Calculated properties

PBEsol ΔSCF on r2SCAN+rVV10 geometries gives a surface Y atom (bonded to 5 O, and to 2 O of the adsorbate; 1.4 Å below the adsorbate-free surface's top heavy atom) beside reacted hexafluoroacetylacetone (enol) (split into C5HF6O2 (on Y) and H (on O)) on fluorinated (111) face of bixbyite-structured Y2O3 carrying 3.1 bridging fluorine atoms per square nanometer (areal coverage of 0.52 per square nanometer) (remark: its lab check passed, but had no case like this; other products may be lower; less sure for a transition metal in a compound) an Y 3d5/2 relative binding energy (substrate line set to zero) of 0.50 eV.
RPBE on rescaled r2SCAN geometries predicts that a free-standing [110] NW (diameter 1.49 nm) of cubic AuAl2 (space group Fm-3m) (wire stoichiometry Al27Au14, 41 atoms in the 1D unit cell) (remark: this method missed its lab check on elements' work functions; partly reconstructed from the ideal cut) has an electron work function of 4.11 eV.
rev-vdW-DF2 predicts that the elementary step CH3CH2I* + * → C2H5* + I* on Pt(111) (remark: not checked against measurements) has a surface reaction energy ΔE, each adsorbate in its own cell of -1.19 eV.
r2SCAN+rVV10 predicts that the reaction Mn* + 2 Cl* + H2O(g) → Mn vacancy + MnCl(OH)(g) + HCl(g) at a top Mn atom (originally bonded to 5 Cl) on MnCl2(10-14) (in-plane supercell area: 1.58 nm2) (remark: this method missed its lab check on which materials etch) has an overall ΔE per removed atom of 3.68 eV.
RPBE predicts that Si at the Σ13 (431)[-111] symmetric tilt grain boundary in bcc W (one solute atom per 1.02 nm²) (remark: the same calculation in r2SCAN missed its lab check) has a ΔE_seg for the most stable segregation site, bulk W substitutional reference (negative = attractive) of -1.08 eV.
PBEsol on r2SCAN geometries gives silicon-site vanadium in orthorhombic TiSi (space group Pnma) (remark: not checked against measurements) a solution energy of V relative to bulk V and bulk Si of 2.72 eV.
LAK ΔSCF on r2SCAN geometries gives an O atom (neighbours In at 2.06 Å (which has 5 O), In at 2.09 Å (6 O), In at 2.09 Å (6 O); 2.95 Å from the defect) at an O vacancy (charge 0; the missing O was bonded to 4 In; nearest metals In at 1.7 Å, In at 2.0 Å, In at 2.5 Å, In at 2.9 Å and Zn at 3.7 Å) in amorphous In-Ga-Zn-O (In:Ga:Zn = 10:1:1) (remark: not checked against measurements; a learned potential made the glass) an O 1s core-level binding energy shift relative to the O average in the defect-free film of 0.01 eV.
HISS + transition-state theory with r2SCAN prefactors gives oxygen vacancy in 1:1:4 amorphous In-Ga-Zn oxide (In:Ga:Zn cation ratio) (156-atom model no. 5) (remark: a learned potential made the glass; not checked against measurements; corrected for the glass's own relaxation) a log10 of the diffusion prefactor in cm²/s (charge +2, 100 to 400 °C) of -1.1.
harmonic transition-state theory on optB88-vdW//rev-vdW-DF2 predicts that the dissociation of adsorbed IrCl(CO)3 into adsorbed Ir(CO)3 and Cl on C2H5-precovered Ir(111) (3.9 C2H5 per nm²) (periodic surface cell of 1.03 square nanometres) (remark: the same calculation in rev-vdW-DF2 missed its lab check on clean surfaces' barriers; the saddle has no imaginary mode on a rigid slab; may be too fast, as any rise to the separated fragments isn't counted) has a log10 of the reactive sticking probability at 300 °C, assuming no blocking by the layer of 0.0.
LAK on r2SCAN geometries predicts that an O atom (bonded to 2 In and 1 Ga at 1.79 to 2.08 Å) in amorphous In-Ga-Zn-O (In:Ga:Zn = 3:1:1) (quenched, defect-free, sample ID 8) (remark: such values missed their lab check; a learned potential made the glass) has a C_Q(¹⁷O) of 4.46 MHz.
r2SCAN ΔSCF on r2SCAN+rVV10 geometries gives an N atom (in C3H11AlN; bonded to 3 C and Al) of reacted AlH3(NMe3) (split into C3H11AlN (on Mo) and H (on Mo)) on clean (110) surface of molybdenum (areal coverage of 0.89 per square nanometer) (remark: not checked against measurements; other products may be lower) an initial-state part of the N 1s shift (relative to N bonded to 3 C and Al in gaseous AlH3(NMe3), after adding the adsorbate-free surface's work function) of 1.95 eV.
LC-ωPBE-D3(BJ)/SMD//B3LYP-D4 predicts that the aqueous cleavage of the Sc-N bond of ScF2(H2O)-NHSc(OH)2(H2O) (a cluster model of ScN) by HF2⁻ (3 further explicit waters, etchant at 1 mol/L, a path on which the metal first binds the new group) (remark: this method missed its lab check; the change with temperature is unreliable; the metal has fewer neighbors than in many solids, so may react far more easily than its film; the metal may hold too few waters; ωB97M-V's barriers on metals are below measured ones; forms with a further bridge, which can be much lower, were left out) has a log10 k (Eyring, per bond, k in s⁻¹, 80 °C, 1 M etchant) of 6.2.
RPBE//rev-vdW-DF2 predicts that the elementary step Si(CH3)2(OC(CH3)(CHC(CH3)(O)))* → Si(CH3)2* + acac* over Cu(111) (acac: acetylacetonate) (remark: no saddle was found on the path) has an activation energy along the proposed path, from the adsorbed reactant of 0.95 eV.
HSE06 predicts that Pt on Hf's site in HfZrO4 (space group Pc) (polar orthorhombic phase, Hf and Zr in alternate (001) planes, charge -3, spin 1/2, about C1 symmetry, nucleus: O with 1 Hf at 1.99 Å, 1 Zr at 2.07 Å and 1 Pt at 2.26 Å, 2.26 Å from the atom with the most spin) (remark: this charge is never the stable one) has a ¹⁷O A-tensor eigenvalue of smallest magnitude of -73.3 MHz, a ¹⁷O A-tensor eigenvalue of intermediate magnitude of -74.1 MHz, a ¹⁷O principal hyperfine coupling constant (largest in magnitude) of -137 MHz and a core correction A_1c to the ¹⁷O Fermi-contact hyperfine coupling of 17.0 MHz.
HSE06 (relaxed in HSE06) predicts that N_O in amorphous Ga-Zn oxide (Ga:Zn = 2:1) (in place of an O atom that had two Ga neighbors at 1.83 and 1.84 Å and one Zn neighbor at 2.02 Å) (remark: a learned potential made the glass; not checked against measurements, and a related check on crystals missed; one site in one model) has a (+/0) thermodynamic transition level below the conduction band edge of 1.96 eV, a (0/-) thermodynamic transition level below the conduction band edge of 0.76 eV, a (+/-) thermodynamic transition level above the valence band edge of 1.87 eV, a (+/0) thermodynamic transition level above the valence band edge of 1.27 eV and a (0/-) thermodynamic transition level above the valence band edge of 2.47 eV.
RPBE//rev-vdW-DF2 predicts that SiH3CH3 adsorbed on Si-terminated NiSi2(111) precovered with 9.5 Cl per nm² (periodic surface cell of 1.15 square nanometres) (remark: the same calculation in rev-vdW-DF2 missed its lab check on clean surfaces; the surface itself rearranges) has a surface binding energy of the adsorbate, E_b (negative if bound) of 0.12 eV and an E_ads − E_ads(clean surface), positive if weaker of -0.02 eV.
r2SCAN predicts that Er-doped polar orthorhombic ZrO2 (Pca2₁) with Er on 6.25% of cation sites and charge-compensating vacancies on 1.56% of O sites ((111) film, +2% biaxial strain, Zr30Er2O63 SQS cell, homogeneous polarization switching via the tetragonal phase) (remark: not checked against measurements) has a polarisation switching barrier of 19.9 meV per formula unit, a reaction energy of polarization switching, E_final − E_initial, without dopant rearrangement of 9.8 meV per formula unit and a spontaneous polarization P_s (half the switched charge along c) of 39.9 μC/cm².
r2SCAN+rVV10 predicts that the band of the bend of CH bonded to two C and Hf (mixed with the C-C stretch of CH bonded to two C and Hf; the highest in wavenumber of 5 such; 4 modes per cell) at the reacting site after the step O-Hf(C5H5)2Cl* + H2O → O-Hf(C5H5)2(OH)* + HCl (earlier: HfCp2Cl2 binds at O-H and loses Cl as HCl) on α-cristobalite SiO2(101) surface with 4.9 single silanol groups per nm² (slab model with a cell area of 1.6 nm²) (remark: not checked against measurements; the product may have lower forms) has an IR intensity per cell with the field normal to the surface of 2.7 km/mol.
r2SCAN gives a C_i center in inverse spinel Zn2SnO4 (space group P4122) (remark: a lower state may be missing; the spin is unsure) a number of unpaired electrons per defect of charge +4 of 0.0, a number of unpaired electrons per defect of charge +2 of 0.0, a number of unpaired electrons per defect of charge +1 of 1, a number of unpaired electrons per defect of charge 0 of 0.0 and a μ_C in the PAW sphere at defect charge state q = +1 of 0.22 Bohr magnetons.
r2SCAN predicts that an O atom (bonded to 2 In and 1 Zn; 3.49 Å from the defect) at an O vacancy holding one H (charge +1; as H on metal; the missing O was bonded to 3 In; nearest metals In at 2.1 Å, In at 2.2 Å, In at 2.6 Å, Ga at 2.7 Å and Ga at 3.2 Å) in amorphous In-Ga-Zn-O (In:Ga:Zn = 2:1:3) (remark: such values missed their lab check; a learned potential made the glass) has a C_Q(¹⁷O) of 5.24 MHz and a η (EFG) of 0.76.
r2SCAN gives near-interfacial O_i defect in an a-HfO2/a-InGa3Zn2O8 stack (d = 1.1 Å into a-InGa3Zn2O8 (interface 1), coordination 1 Hf + 1 O for charge +2 and 1 Ga + 1 Hf + 1 In for charge -2) (remark: one site in one model; shallow levels aren't counted; includes a wider rearrangement of the stack) an energetically favored charge state with the Fermi level at the top of the valence band of amorphous InGa3Zn2O8 of 1 e and a stable charge state at the CBM of amorphous InGa3Zn2O8 of -2 e.
harmonic transition-state theory on RPBE//rev-vdW-DF2 predicts that the reaction Ru(C2H5)Cp(CO)2* → RuCp(CO)2* + C2H5* on Ru(0001) precovered with 5.0 C2H5 per nm² (1.59 nm² cell) (remark: the layer rearranges into a higher form than its reference, and a lower one may exist; the search may have missed a lower arrangement of the layer; any barrier to entering the layer is left out; may be too fast, as any rise to the separated fragments isn't counted) has a log10 of the reactive sticking probability at 300 °C, assuming no blocking by the layer of -35.7.
DD-PBE0 on HSE06 geometries predicts that N on O's site next to interstitial H in hexagonal La2O3 (space group P-3m1) (charge -1, spin 1/2, on the O site with 6 La at a mean 2.73 Å, about C3v symmetry, nucleus: O with 4 La at 2.33 to 2.42 Å, 3.82 Å from the atom with the most spin, mean of 3 alike) (remark: this charge is never the stable one) has a Fermi contact hyperfine coupling a_iso of ¹⁷O of -0.80 MHz, an anisotropic ¹⁷O hyperfine coupling constant b (A∥ = a + 2b) of -2.46 MHz, a ¹⁷O quadrupolar coupling constant C_Q of 0.79 MHz and a Voronoi spin population of the atom of 0.044 electrons.
PBEsol on HSE06 geometries predicts that the (O_N + Mn_Ga) complex in wurtzite GaN (space group P63mc) (charge 0, spin 5/2, about Cs symmetry, nucleus: Ga with 4 N at 1.91 to 1.96 Å, 3.16 Å from the atom with the most spin, mean of 2 alike) (remark: the isotropic part lacks core polarization) has a ⁶⁹Ga isotropic hyperfine coupling of 9.86 MHz and an axial hyperfine coupling constant b of ⁶⁹Ga (with A∥ = a + 2b) of 0.67 MHz.
HSE06 predicts that an Au_i center in zircon-type ZrSiO4 (chemical potentials referenced to the elemental phases) (remark: a lower state may be missing; not checked against measurements) has a defect formation enthalpy with the Fermi energy at midgap of 6.52 eV, a stable charge state q at midgap E_F of 1 e, an E_form at the VBM (q = +3) of 0.39 eV, an E_form at the VBM (q = +2) of 1.64 eV and an E_form at the VBM (q = +1) of 3.29 eV.
HISS gives a Ge vacancy near the interface of pseudomorphic Si0.5Ge0.5 on Si(001) (2.1 Å into the Si0.5Ge0.5 from interface 1, at a site bonded to 4 Si, Fermi level at the VBM of Si0.5Ge0.5, against Ge) (remark: one site in one model; a nearby site is lower; a lower state of another sort isn't counted; not checked against measurements) a formation energy (q = 0) of 4.30 eV and a formation energy (q = -1) of 4.81 eV.
harmonic transition-state theory on optB88-vdW//rev-vdW-DF2 gives the reaction CH2CCH* → CH2C* + CH* on Mo/Si-terminated tetragonal MoSi2(110) (remark: the same calculation in rev-vdW-DF2 missed its lab check on barriers) a lg(k_fwd/s⁻¹) at 200 °C of 0.5, a lg(k_fwd/s⁻¹) at 300 °C of 3.0, a lg(k_fwd/s⁻¹) at 400 °C of 4.7 and a common logarithm of the rate constant of the back reaction in s⁻¹ per site, at 300 °C and unit coverages of -5.3.
ωB97M-V/SMD//B3LYP-D4 predicts that the first intermediate in the aqueous cleavage of the Si-O bond of Si(OH)2F-OSi(OH)3 (a cluster model of SiO2) by water (4 further explicit waters, in pure water, associative path; at this point: adduct) has a Si-O Wiberg bond order (bond to the leaving group) of 0.67, an IAO partial charge of the central Si of 1.93 e and an IAO charge q(O) of the leaving atom of -1.03 e.
rev-vdW-DF2 gives SiH3 adsorbed on Ru/Si-terminated CsCl-type RuSi(110) precovered with 6.2 CO per nm² (periodic surface cell of 0.97 square nanometres) (remark: this method missed its lab check on clean surfaces) a reaction energy of formation from gaseous SiH4 and gaseous H2 of -1.03 eV and an E_ads − E_ads(clean surface), positive if weaker of 0.31 eV.
r2SCAN gives an O atom (bonded to 1 In and 2 Ga; 2.37 Å from the defect) at an O vacancy (charge +2; the missing O was bonded to 3 Ga; nearest metals Ga at 1.6 Å, Ga at 2.4 Å, Ga at 3.1 Å, In at 3.3 Å and Ga at 3.6 Å) in amorphous In-Ga oxide (In:Ga = 1:5) (remark: such values missed their lab check; a learned potential made the glass; includes a lasting rearrangement of the glass) a C_Q(¹⁷O) of -4.40 MHz and a η (EFG) of 0.45.
HSE06 predicts that an O vacancy near the interface of amorphous Y2O3 on amorphous SiO2 (2.7 Å into the amorphous Y2O3 from interface 1, at a site bonded to 4 Y) (remark: one site in one model; a metastable level; a nearby site is lower; a lower state of another sort isn't counted; this method missed its lab check) has a vertical defect level above the valence band edge of amorphous Y2O3, charge state +1 to 0 of 4.49 eV, an E_relax after vertical transition (+1 → 0) of 0.92 eV, a vertical defect level above the valence band edge of amorphous Y2O3, charge state 0 to +1 of 2.62 eV, an E_relax after vertical transition (0 → +1) of 0.95 eV and a mass-weighted displacement ΔQ between charge states +1 and 0 of 3.7 amu^½ Å.
DD-RSH-CAM gives an Au_i center in cubic GaP (remark: a lower state may be missing; a further charge may be stable; this method missed its lab check) a maximum stable charge state of 1 e and a minimum stable charge q_min of -1 e.